First-principles data

HISS run on Sn3Se4 in C2/m, (001) surface, 18.6 Å film finished: N(E) within ~0.2 eV of E_F = 0.286 states/eV per atom
DFT-PBEsol run on Co1 Ge1 Zr1 in Pnma, (001) slab, 10.7 Å film finished: N(E) within ~0.2 eV of E_F = 0.922 states/eV per atom
DFT-r2SCAN run on Ta7Ir6 in R-3m, (10-11) surface, 13.4 Å film finished: N(E) within ~0.2 eV of E_F = 0.912 states/eV per atom
DFT-HSE06 run on Co5 Mo1 in P-62m, (10-10) slab, 11.3 Å film finished: N(E) within ~0.2 eV of E_F = 0.336 states/eV per atom, near-E_F spin polarization = 15.57 %, maximum site-projected spin moment = 2.097 μ_B
rev-vdW-DF2 run on Rh8 W1 in I4/mmm, (100) slab, 8.1 Å film finished: N(E) within ~0.2 eV of E_F = 1.156 states/eV per atom
WC run on Ba1 P1 Pd1 in I41md finished: N(E) within ~0.2 eV of E_F = 0.601 states/eV per atom
DFT-r2SCAN run on Pd2 Pt7 in P-31m, (0001) slab, 13.5 Å film finished: N(E) within ~0.2 eV of E_F = 1.970 states/eV per atom
DFT-r2SCAN run on Fe1 Si1 Ta1 in Pnma, (100) slab, 9.2 Å film finished: N(E) within ~0.2 eV of E_F = 0.666 states/eV per atom, near-E_F spin polarization = 11.24 %, maximum site-projected spin moment = 2.571 μ_B
DFT-HSE06 run on Au1 Hf1 Pd2 in P4/mmm, (110) slab, 9.7 Å film finished: N(E) within ~0.2 eV of E_F = 0.341 states/eV per atom
MGGAC run on Ca1 Pb1 in P4/mmm, (101) slab, 11.2 Å film (remark: doubtful) finished: N(E) within ~0.2 eV of E_F = 0.518 states/eV per atom
DFT-r2SCAN run on Ni3 V2 in Cmcm, (100) slab, 12.6 Å film finished: N(E) within ~0.2 eV of E_F = 0.783 states/eV per atom, near-E_F spin polarization = 8.01 %, maximum site-projected spin moment = 1.108 μ_B
DFT-r2SCAN run on HfTi2C2N in I4mm, (110) surface, 4.4 Å film finished: N(E) within ~0.2 eV of E_F = 0.284 states/eV per atom
HISS run on Al4 Cu1 Ru1, thin film exposing the (100) face, about 12 Å thick, with Ga for the outermost Al finished: N(E) within ~0.2 eV of E_F = 0.312 states/eV per atom
HISS run on B4 Ba1 Pt4 in I4/m, (001) slab, 5.3 Å film finished: N(E) within ~0.2 eV of E_F = 0.306 states/eV per atom
DFT-PBEsol run on La2Pt3NiIn2 in P3m1, (11-20) surface, 11.4 Å film finished: N(E) within ~0.2 eV of E_F = 0.481 states/eV per atom
r2SCAN+SOC run on Pd5 Se1 in C2/m, (100) slab, 11.5 Å film finished: N(E) within ~0.2 eV of E_F = 0.787 states/eV per atom
DFT-HSE06 run on BaPtGa3 in I4mm, (100) surface, 8.9 Å film (remark: doubtful) finished: N(E) within ~0.2 eV of E_F = 0.418 states/eV per atom
HISS run on Co1 Pd1 Ti1 Zr1 in P4mm, (110) slab, 4.2 Å film finished: N(E) within ~0.2 eV of E_F = 0.836 states/eV per atom
DFT-HSE06 run on Fe1 Ir2 in C2/m, (100) slab, 4.7 Å film (remark: not the ground state) finished: N(E) within ~0.2 eV of E_F = 0.475 states/eV per atom, near-E_F spin polarization = -6.67 %, maximum site-projected spin moment = 3.487 μ_B
DFT-PBEsol run on Rh2 Sc7 Se2 in Imm2, (010) slab, 14.0 Å film finished: N(E) within ~0.2 eV of E_F = 0.974 states/eV per atom
DFT-HSE06 run on In2 La3 in Immm finished: N(E) within ~0.2 eV of E_F = 0.621 states/eV per atom
DFT-HSE06 run on C4 Ta2 Ti1 W1 in I-4m2, (100) slab, 11.0 Å film finished: N(E) within ~0.2 eV of E_F = 0.265 states/eV per atom
DFT (LDA) run on C1 Ge1 Si1 Sn1 in Pmm2, (100) slab, 16.2 Å film finished: N(E) within ~0.2 eV of E_F = 0.127 states/eV per atom
r2SCAN+SOC run on Au2 Rh1 Y1 in I4/mmm, (100) slab, 4.0 Å film (remark: doubtful) finished: N(E) within ~0.2 eV of E_F = 0.482 states/eV per atom
HSEsol run on Au2 Ca1 Mg1 in R-3m, (11-20) slab, 4.7 Å film finished: N(E) within ~0.2 eV of E_F = 0.376 states/eV per atom
DFT-PBEsol run on Ca3 In4 Ni4, thin film exposing the (001) face, about 8 Å thick (on the ordered crystal's own axes), with Tl for the outermost In finished: N(E) within ~0.2 eV of E_F = 0.763 states/eV per atom
r2SCAN+D3(BJ) run on Zr4InSiC2 in P-6m2, (11-20) surface, 6.6 Å film finished: N(E) within ~0.2 eV of E_F = 0.610 states/eV per atom
DFT-r2SCAN run on C1 Cu1 Nb2 S2 in P3m1 finished: N(E) within ~0.2 eV of E_F = 0.247 states/eV per atom
TASK run on Au1 Pt3 in Pmmm, (110) slab, 9.1 Å film finished: N(E) within ~0.2 eV of E_F = 1.325 states/eV per atom
r2SCAN+rVV10 run on Mo1 Pd3 in I4/mmm, (100) slab, 7.7 Å film finished: N(E) within ~0.2 eV of E_F = 0.941 states/eV per atom
rev-vdW-DF2 run on VRh in Cmmm, (100) surface, 17.3 Å film finished: N(E) within ~0.2 eV of E_F = 1.132 states/eV per atom
vdW-DF3-opt2 run on Ga3 Ru1 Zr2 in P63/mmc, (10-10) slab, 13.5 Å film finished: N(E) within ~0.2 eV of E_F = 0.857 states/eV per atom